Simulation summary

CoGa2 (I4/mmm), (100) surface, 7.9 Å film by HSE06 → work function φ 4.50 eV
YHfNi2Al4 (Amm2), (010) surface, 4.1 Å film by PBEsol → work function φ 4.16 eV
Co2Pt2NiAl (C2/m), (010) surface, 5.5 Å film by r2SCAN+rVV10 → work function φ 4.90 eV
RhCaSb$_2$ (P4/nmm), (100)-oriented surface, 8.6 Å film by vdW-DF3-opt1 → work function φ 4.07 eV
BiAu (Fddd), (001)-oriented surface, 11.6 Å film by HSE06 → work function φ 4.55 eV
SrMgAgSn2 (I-4m2), (100) surface, 6.9 Å film by BEEF-vdW → work function φ 3.84 eV
Pt$_2$LaGe (Cmcm), (100)-oriented surface, 10.2 Å film by r2SCAN+rVV10 → work function φ 3.73 eV
Ta$_3$Hf$_2$ (C2/m), (001)-oriented surface, 14.5 Å film by LDA → work function φ 3.62 eV
Hf3NbCN2 (Imm2), (010) surface, 11.3 Å film by PBEsol → work function φ 3.24 eV
PdCo$_2$Si$_2$ (P4/mbm), (100)-oriented surface, 13.2 Å film by r2SCAN-L → work function φ 4.78 eV
W$_2$TaS$_4$Se$_2$, vanadium substitutional on Ta in a sheet, 1 in 5 by PBEsol (remark: doubtful) → work function φ 5.38 eV
InPdTi (P6$_3$/mmc), (10$\bar{1}$0)-oriented surface, 8.0 Å film by HSE06 → work function φ 4.76 eV
Cu$_2$AgCa$_2$ (C2/c), (100)-oriented surface, 14.2 Å film by AM05 → work function φ 1.91 eV
C54 Al$_2$Ru, (001)-oriented surface, 8.8 Å film by r2SCAN → work function φ 4.53 eV
RuO$_3$ (P6$_3$22), (11$\bar{2}$0)-oriented surface, 9.4 Å film by HSE12 → work function φ 7.31 eV
MgSc4Ag (P4/mmm), (110) surface, 9.2 Å film by r2SCAN → work function φ 3.15 eV
AlNi$_5$ (P$\bar{6}$2m), (10$\bar{1}$0)-oriented surface, 14.9 Å film by PBEsol → work function φ 4.70 eV
SbNbSe$_4$ (C2/m), 2D sheet, 2 layers by LDA → work function φ 5.54 eV
Zn$_7$Cu$_2$La$_3$ (C2/m), (100)-oriented surface, 4.4 Å film by HSE12s → work function φ 3.14 eV
ScSnTe (P4/nmm), (101) surface, 11.1 Å film by PBEsol → work function φ 4.68 eV
PdAg2 (Pnma), (001) surface, 18.1 Å film by r2SCAN → work function φ 4.55 eV
AlCuCa (I4/mmm), (100)-oriented surface, 4.3 Å film by r2SCAN → work function φ 3.08 eV
Mo$_2$CrCN$_2$ (P$\bar{6}$m2), (11$\bar{2}$0)-oriented surface, 4.2 Å film by HSE06 → work function φ 4.18 eV
Ga$_6$RhSr$_2$, film with its surfaces parallel to the (10$\bar{1}$0) planes, about 10 Å thick (on the ordered crystal's own axes) by PBEsol → work function φ 2.78 eV
NbFe4B2, (100) film, about 8 Å thick (on the ordered crystal's own axes), with Os for the outermost Fe by MS-PBEl → work function φ 5.00 eV
Au$_3$Sb$_2$ (Pbam), (010)-oriented surface, 8.4 Å film by PBEsol → work function φ 4.49 eV
PdIrSi$_2$ (Pmc2$_1$), (110)-oriented surface, 9.0 Å film by BEEF-vdW → work function φ 4.78 eV
LaSn, (001) film, about 13 Å thick by WC → work function φ 2.87 eV
CaNiGe (P4/nmm), (100) surface, 6.2 Å film by r2SCAN → work function φ 3.15 eV
AgTi$_2$ (I4/mmm), (101)-oriented surface, 11.3 Å film by r2SCAN → work function φ 3.38 eV
CuIr$_2$Ta (I4/mmm), (100)-oriented surface, 5.9 Å film by r2SCAN+SOC → work function φ 4.84 eV
NiMnN$_2$ (I$\bar{4}$2d), (110)-oriented surface, 6.0 Å film by r2SCAN → work function φ 5.03 eV